DFT results

crystal  space group  case  method  result
K2LiGaF6  Fm-3m  on the lattice of K2LiAlF6  HSE06+BSE  binding energy E_bind of the lowest momentum-direct exciton 2.204 eV; E_opt (first bright exciton) 7.576 eV; index of refraction at 589 nm (excitons included) 1.530
tetragonal YPt2Cu  P4/mmm  lattice fixed to that of YPt2Pd  r²SCAN  mean nearest-neighbour distance 2.875 angstrom; Cu-site bond length averaged over the 12 nearest neighbours 2.897 angstrom